MgV2S4 (space group C2/m) was studied in HSE (remark: doubtful: a missing or small moment may come from starting with too little spin, or none), where its theoretical band gap equals 0.00 eV. Within HISS, Nb4MoN5 (space group P-6m2) is found to have a theoretical band gap of 0.00 eV.